Calculated properties

compound & symmetry & method & net magnetization [μB per atom] \\
\hline
CaCu4O5 & Pmmn & r²SCAN+U+rVV10 & 0.00 \\